First-principles data

| crystal | space group | case | functional | remark | result |
|---|---|---|---|---|---|
| B2 cobalt monosilicide | - | - | r²SCAN+rVV10 | - | N(E) within ~0.4 eV of EF 0.494 states/eV per atom; spin polarisation near the Fermi level -64.31 %; highest spin magnetic moment among all atomic sites 0.960 μB |
| Zr2V3Ir | P63/mmc | - | HSE | - | N(E) within ~0.4 eV of EF 0.602 states/eV per atom |
| intermetallic La2HfZrPt2 | #15 | - | MVS | - | N(E) within ~0.4 eV of EF 0.836 states/eV per atom |
| intermetallic ScMo2Al4 | #139 | neutral v_Mo defect, 28 atoms/cell | vdW-DF3-opt2 | - | N(E) within ~0.4 eV of EF 0.496 states/eV per atom |
| CuAl2-type diiron boride | - | Pb_Fe defect, 1-in-16 replacement | LDA | - | N(E) within ~0.4 eV of EF 0.965 states/eV per atom; spin polarisation near the Fermi level -17.14 %; cell spin magnetic moment 24.19 μB; highest spin magnetic moment among all atomic sites 1.962 μB |
| CaPuO4 | R-3m | neutral Ca-on-Pu antisite, 24-atom cell | OFR2 | doubtful | N(E) within ~0.4 eV of EF 0.378 states/eV per atom; spin polarisation near the Fermi level 17.79 % |
| intermetallic Nb3Ru | #225 | neutral H_i defect, 32 atoms/cell | r²SCAN+rVV10 | - | N(E) within ~0.4 eV of EF 0.539 states/eV per atom |
| Cu2GeS3 (copper germanium sulfide) | #44 | Cl_S defect (next to 3 Cu and 1 Ge), 1-in-15 replacement | r²SCAN+D3(BJ)-ATM | - | N(E) within ~0.4 eV of EF 0.217 states/eV per atom |